{"formula": "Ni3Si", "sg": "Pm-3m", "case": "substitutional iron on the silicon site (Fe_Si), rich limits set by the pure elements or spontaneous vacancies, ignoring other compounds", "xc": "optB86b-vdW on r2SCAN geometries", "remark": "not checked against measurements", "heat of solution of bulk iron at the Ni-rich limit [eV]": 0.10, "heat of solution of bulk iron at the Si-rich limit [eV]": 1.90}
{"formula": "an extra Pt atom in fluorosilicate glass (SiOF) with 7% F", "case": "charge -1, Fermi level at mid-gap, mean over cells' lowest sites", "xc": "r2SCAN meta-GGA", "remark": "not checked against measurements; the glass is a bond-switching model", "incorporation energy with respect to bulk Pt [eV]": 5.29, "solution energy relative to a free platinum atom [eV]": -0.37}